{"formula": "In3GaTeSe3", "sg": "Cm", "xc": "PBE+D3(BJ)", "hole mass (harmonic mean over directions) [m_e]": 0.118}
{"formula": "HfPbSi₄N₈", "sg": "R3m, #160", "xc": "GFN1-xTB (tight binding)", "remark": "doubtful", "hole mass (harmonic mean over directions) [m_e]": 2.345}
{"formula": "Bi₃SbSeS₂Te₃", "sg": "Cm, #8", "xc": "PBE+D3", "hole mass (harmonic mean over directions) [m_e]": 0.236, "energy of mixing from Bi3SbS3Te3 and Bi3SbSe3Te3 in the Cm structure [meV/atom]": -3.695}
{"formula": "BN", "sg": "P-6m2", "case": "sheet, 3 layers", "xc": "non-SCC DFTB+LJ (tight binding)", "hole mass (harmonic mean over directions) [m_e]": 0.644}
{"formula": "Sr₂HfZrS₄O₂", "sg": "C2/m, #12", "xc": "PBE", "remark": "doubtful", "hole mass (harmonic mean over directions) [m_e]": 0.710}
{"formula": "In4Ga2TeSe5", "sg": "Cm", "xc": "PBE+D3(BJ)", "remark": "doubtful: the gap is so narrow that the bands may be inverted", "hole mass (harmonic mean over directions) [m_e]": 0.093}
{"formula": "Be6ZnCdO8", "sg": "Imm2", "xc": "PBE+D3", "hole mass (harmonic mean over directions) [m_e]": 1.354}
{"formula": "MoSSe", "sg": "Pm, #6", "case": "2D form, layer count 1", "xc": "LDA", "remark": "doubtful", "hole mass (harmonic mean over directions) [m_e]": 0.645}
{"formula": "In₂AlGaP₃As", "sg": "Amm2, #38", "xc": "r2SCAN", "hole mass (harmonic mean over directions) [m_e]": 0.217, "highest zone-centre vibration of the computed cell [cm⁻¹]": 407.6, "energy of mixing from In2Ga2P3As and In2Al2P3As in the Amm2 structure [meV/atom]": 4.674}
{"formula": "β-CdIn₂Se₄", "sg": "I-4, #82", "xc": "PBEsol", "hole mass (harmonic mean over directions) [m_e]": 0.219}
{"formula": "WMo₃Te₈", "sg": "Pmm2, #25", "xc": "PW91", "remark": "doubtful", "hole mass (harmonic mean over directions) [m_e]": 1.517}
{"formula": "LiAgI2O6", "sg": "P3", "xc": "WC", "hole mass (harmonic mean over directions) [m_e]": 1.777}
{"formula": "K₂AgBi", "sg": "Cmcm, #63", "xc": "PBE", "hole mass (harmonic mean over directions) [m_e]": 1.260, "shear modulus (Hill average) [GPa]": 8.07, "Young's modulus (Hill average) [GPa]": 20.67, "Poisson's ratio (Hill average)": 0.280, "longitudinal speed of sound in a polycrystal [km/s]": 2.443, "transverse speed of sound in a polycrystal [km/s]": 1.351}
{"formula": "MoSeTe", "sg": "Cm, #8", "xc": "rev-vdW-DF2", "hole mass (harmonic mean over directions) [m_e]": 1.573}
{"formula": "SnPt2S6", "sg": "C2/m", "xc": "rev-vdW-DF2", "remark": "doubtful", "hole mass (harmonic mean over directions) [m_e]": 1.433}
{"formula": "Y₂In₂Sc₄Al₃GaN₁₂", "sg": "C2, #5", "xc": "PBE", "hole mass (harmonic mean over directions) [m_e]": 0.475, "energy of mixing from YInSc2Al2N6 and YInSc2Ga2N6 in the C2 structure [meV/atom]": -0.923}
{"formula": "AlIn₃Ga₄O₁₂", "sg": "P-3m1, #164", "xc": "PBE", "remark": "doubtful", "hole mass (harmonic mean over directions) [m_e]": 1.775}
{"formula": "CdHgZn₃S₅", "sg": "R3m, #160", "xc": "PBEsol", "hole mass (harmonic mean over directions) [m_e]": 0.385, "shear modulus (Hill average) [GPa]": 24.61, "Young's modulus (Hill average) [GPa]": 65.99, "elastic constant C11 [GPa]": 99.45, "elastic constant C12 [GPa]": 51.88}
{"formula": "Li₂TaNbN₄", "sg": "C2/m, #12", "xc": "LDA", "remark": "doubtful", "hole mass (harmonic mean over directions) [m_e]": 0.767}
{"formula": "PtPdSe₂TeS", "case": "2D form", "xc": "PBE", "remark": "doubtful", "hole mass (harmonic mean over directions) [m_e]": 1.401}
{"formula": "InGaS₃", "sg": "R32, #155", "xc": "PBE", "hole mass (harmonic mean over directions) [m_e]": 0.639}
{"formula": "MgZnCl₄", "sg": "C2/m, #12", "xc": "LDA", "remark": "doubtful", "hole mass (harmonic mean over directions) [m_e]": 1.066}
{"formula": "InZnSiN₃", "sg": "Cc, #9", "xc": "revPBE", "hole mass (harmonic mean over directions) [m_e]": 0.826}
{"formula": "Ga₂GeSiO₇", "sg": "Cm, #8", "xc": "PBEsol", "remark": "doubtful", "hole mass (harmonic mean over directions) [m_e]": 2.128}
{"formula": "As₂SSeBrCl", "sg": "Pm, #6", "xc": "PBE+D3(BJ)", "remark": "doubtful", "hole mass (harmonic mean over directions) [m_e]": 2.011}
{"formula": "Cd2ZnCl6", "sg": "C2/m", "xc": "PBE+D3(BJ)", "remark": "doubtful", "hole mass (harmonic mean over directions) [m_e]": 1.730}
{"formula": "Sc4InAl2GaN8", "sg": "P2/m", "xc": "PBEsol", "hole mass (harmonic mean over directions) [m_e]": 0.278, "shear modulus (Hill average) [GPa]": 150.0, "Young's modulus (Hill average) [GPa]": 364.1, "highest zone-centre vibration of the computed cell [cm⁻¹]": 707.9}
{"formula": "hexagonal Y₂O₃", "sg": "P-3m1, #164", "xc": "PBEsol", "hole mass (harmonic mean over directions) [m_e]": 0.886}
{"formula": "Mg₆SSe₂Te₃", "sg": "Cm, #8", "xc": "PBE+D3(BJ)", "hole mass (harmonic mean over directions) [m_e]": 0.598}
{"formula": "AgAlCl₄", "sg": "P-1, #2", "xc": "PBE", "remark": "doubtful", "hole mass (harmonic mean over directions) [m_e]": 3.083}
{"formula": "Hf6ZrSnO16", "sg": "Amm2", "xc": "r2SCAN", "hole mass (harmonic mean over directions) [m_e]": 1.491}
{"formula": "ScInGaAlO₆", "sg": "R3, #146", "xc": "LAK", "remark": "doubtful", "hole mass (harmonic mean over directions) [m_e]": 3.054}